First-principles data

[DFT (LDA)] YN (yttrium nitride), thin film exposing the (001) face, approximately 7 Å thick: EA = 3.43 eV